Simulation summary

WC gives the (0001) surface of Fe2Ni7 (space group P-31m) (18.1 Å film) (remark: doubtful: it includes the strain energy of another functional's geometry) a specific surface energy of 2.1 J/m². r²SCAN+rVV10 predicts that the (112̄0) facet of Ti₃Pt₂NiGe₃ (titanium platinum nickel germanide) (space group No. 156) (4.1 Å film) has a specific surface energy of 2.2 J/m². DFT (LDA) predicts that the (100) facet of AgIn₅Sb (silver indium antimonide) (space group No. 107) (4.9 Å film) (remark: doubtful: it includes the strain energy of another functional's geometry) has a specific surface energy of 0.6 J/m². BLYP predicts that the (100) surface of HfTa2Al2 (space group P4/mbm) (10.7 Å film) (remark: doubtful: it includes the strain energy of another functional's geometry) has a specific surface energy of 2.0 J/m². hybrid DFT (HSE06) gives the (010) facet of K₂Ni₃Se₄ (potassium nickel selenide) (space group No. 70) (10.4 Å film) (remark: doubtful: it includes the strain energy of another functional's geometry) a specific surface energy of 1.0 J/m². PET-OMat-S (machine-learned potential) gives intermetallic WNi₂(110) (space group No. 71) (10.6 Å film) a specific surface energy of 2.5 J/m². DFT-PBEsol predicts that intermetallic Mo₂RhNi(100) (space group No. 139) (5.6 Å film) has a specific surface energy of 3.1 J/m². DFT (LDA) gives intermetallic Li₄BaBi₂(101̄1) (space group No. 166) (12.4 Å film) (remark: doubtful: it includes the strain energy of another functional's geometry) a specific surface energy of 0.5 J/m².